DFT results

At the PBEsol on rescaled r²SCAN geometries level, a free-standing (100) slab, 1.16 nm thick, of Ir (Fm-3m, #225) (slab of 6 atomic layers, ordered N adlayer (6.7 atoms/nm²) on the top surface) (remark: not checked against measurements) shows an adsorption energy per N atom (against ½ N2, negative if bound, without zero-point energy) of -0.22 eV.